DFT results

We ran HSE06 ΔSCF on r²SCAN+rVV10 geometries on a C atom (in CHO2; bonded to H and 2 O) of the adsorbed product of the step OH* + HCOOH → O2CH* + H2O on hydroxylated (111)-oriented slab of bixbyite In2O3 with 3.4 bridged OH groups per nm² (θ = 0.56 nm⁻²) (remark: the product may have lower forms; less sure, as electrons probably drifted into a level that the hole pulls down) and found that its C 1s core-level binding energy (CLBE, from the surface's pre-adsorption vacuum level, aligned to one measured peak) is 293.29 eV. When a C atom (bonded to H and 2 C, and to 2 Mo of the surface; one of 3 alike) of intact adsorbed HfCp(NMe2)3 on bare Mo(110) (coverage 0.89 per nm²) is calculated with r²SCAN ΔSCF on r²SCAN+rVV10 geometries (remark: its lab check passed, but had no case like this; partly dissociated, with a bond stretched by over 18%), the BE(C 1s) relative to the Fermi edge with single-line experimental calibration is 284.11 eV.